Computed values

At the GGA-PBE level, Br12 Cs4 Hf1 Zr1 (space group R-3m) (remark: doubtful) shows a directionally averaged hole effective mass (harmonic mean) of 1.252 m0.
According to GGA-PBE, O4 Si1 Ti1 (space group Cmmm) has a directionally averaged hole effective mass (harmonic mean) of 1.869 m0, a modulus of rigidity (Hill average) of 144.5 GPa, a Young's modulus E in the Hill approximation of 359.9 GPa, a νH of 0.245 and a longitudinal acoustic velocity (polycrystalline average) of 10.17 km/s.
According to LDA, Al1 As3 Ga1 In1 (space group Imm2) has a directionally averaged hole effective mass (harmonic mean) of 0.082 m0.
At the PBE+D3(BJ) level, a 2D form of Hf1 S1 Se1 (space group P3m1) (2-layer slab) shows a directionally averaged hole effective mass (harmonic mean) of 0.210 m0.
According to GGA-PBE, Hf1 O6 Sr2 Ti1 (space group I4/m) (remark: doubtful) has a directionally averaged hole effective mass (harmonic mean) of 1.701 m0.
According to GGA-PBEsol, Al1 N5 Sc3 Y1 (space group Cm) (remark: doubtful: the gap is so narrow that the bands may be inverted) has a directionally averaged hole effective mass (harmonic mean) of 0.398 m0.
At the PBE+D3(BJ) level, a 2D form of H4 O3 Sr1 (space group Pmc21) (2-layer slab) (remark: doubtful) shows a directionally averaged hole effective mass (harmonic mean) of 3.735 m0.
At the optB86b-vdW level, ordered InSe0.5S0.5 (space group Pmn21) shows a directionally averaged hole effective mass (harmonic mean) of 0.307 m0.
According to GGA-PBE, 2H-WSSe has a directionally averaged hole effective mass (harmonic mean) of 0.731 m0.
At the GGA-PBE level, Be2 Se3 Te3 Zn4 (space group Cm) shows a directionally averaged hole effective mass (harmonic mean) of 0.268 m0.
At the GGA-PBEsol level, In2AlGaS6 (space group R3) shows a directionally averaged hole effective mass (harmonic mean) of 0.633 m0, a modulus of rigidity (Hill average) of 32.63 GPa, a Young's modulus E in the Hill approximation of 87.38 GPa, a maximum zone-centre phonon frequency ω_max of the modelled cell of 363.3 1/cm, a mixing energy relative to InGaS3 and InAlS3 in the R32 structure of -0.729 meV atom⁻¹ and a νH of 0.339.
According to LDA, YGaSc2Al2N6 (space group C2) has a directionally averaged hole effective mass (harmonic mean) of 0.592 m0.
At the mBJ level, Ge1 Mg2 N4 Si1 (space group Pc) shows a directionally averaged hole effective mass (harmonic mean) of 2.071 m0.
According to rSCAN, Ca3 F8 Zn1 (space group Pm-3m) has a directionally averaged hole effective mass (harmonic mean) of 3.002 m0.
At the PBE+D3(BJ) level, a 2D form of In4 S2 Se1 Te1 (space group Cm) (number of layers: 1) shows a directionally averaged hole effective mass (harmonic mean) of 0.266 m0.
At the LDA level, YBiI6 (space group R3) shows a directionally averaged hole effective mass (harmonic mean) of 1.412 m0, a modulus of rigidity (Hill average) of 7.64 GPa, a Young's modulus E in the Hill approximation of 19.15 GPa, an elastic modulus C11 of 25.71 GPa and an elastic modulus C12 of 8.80 GPa.